Computed values

* hexagonal TaSi$_2$ (space group P6$_2$22), bound P–vacancy pair, with the vacancy on the Si site,, P next to 5 Ta and 7 Si: r2SCAN+rVV10 on rescaled r2SCAN geometries (remark: not checked against measurements) E$_b$ of interstitial P to the vacancy (no ZPE, E$_b$ > 0 for attraction) 6.14 eV, P–vacancy binding energy (relative to interstitial P, positive for attraction, with r2SCAN ZPE correction) 6.16 eV
* cubic Ni$_3$Si (space group Pm$\bar{3}$m), bound P–vacancy pair, with the vacancy on the Si site,, P next to 12 Ni: r2SCAN+rVV10 on rescaled r2SCAN geometries (remark: not checked against measurements; the small cell strains the interstitial, raising its energy) E$_b$ of interstitial P to the vacancy (no ZPE, E$_b$ > 0 for attraction) 6.27 eV, P–vacancy binding energy (relative to interstitial P, positive for attraction, with r2SCAN ZPE correction) 6.31 eV
* Ti2AlC (space group P63/mmc), P trapped at a vacancy of Al, P next to 6 Ti and 6 Al: r2SCAN (remark: not checked against measurements) E$_b$ of interstitial P to the vacancy (no ZPE, E$_b$ > 0 for attraction) 3.33 eV, interstitial P–vacancy binding energy including zero-point energy (positive = attractive) 3.36 eV
* orthorhombic RhSi (space group Pnma), bound P–vacancy pair, with the vacancy on the Rh site,, P next to 5 Rh and 3 Si, one Si atom moved from its own site to a site of Rh: r2SCAN (remark: not checked against measurements; the lowest interstitial has a host atom off its site, which may take a high barrier to reach; in the undisturbed crystal it would dissolve less, bind to vacancies more strongly and perhaps move faster) E$_b$ of interstitial P to the vacancy (no ZPE, E$_b$ > 0 for attraction) 2.34 eV, interstitial P–vacancy binding energy including zero-point energy (positive = attractive) 2.34 eV
* orthorhombic IrSi (space group Pnma), bound P–vacancy pair, with the vacancy on the Ir site,, P next to 5 Ir, one Si atom moved from its own site to a site of Ir: r2SCAN+rVV10 on rescaled r2SCAN geometries (remark: not checked against measurements; the lowest interstitial has a host atom off its site, which may take a high barrier to reach; in the undisturbed crystal it would dissolve less, bind to vacancies more strongly and perhaps move faster) E$_b$ of interstitial P to the vacancy (no ZPE, E$_b$ > 0 for attraction) 1.94 eV, P–vacancy binding energy (relative to interstitial P, positive for attraction, with r2SCAN ZPE correction) 1.94 eV
* cubic Mo$_3$Si (space group Pm$\bar{3}$n), bound P–vacancy pair, with the vacancy on the Si site,, P next to 12 Mo: r2SCAN (remark: not checked against measurements) E$_b$ of interstitial P to the vacancy (no ZPE, E$_b$ > 0 for attraction) 8.55 eV, interstitial P–vacancy binding energy including zero-point energy (positive = attractive) 8.58 eV
* cubic Pd (space group Fm$\bar{3}$m), vacancy-trapped phosphorus, P next to 8 Pd: r2SCAN (remark: not checked against measurements; run without spin, though r2SCAN would give the crystal moments) E$_b$ of interstitial P to the vacancy (no ZPE, E$_b$ > 0 for attraction) 0.92 eV, interstitial P–vacancy binding energy including zero-point energy (positive = attractive) 0.97 eV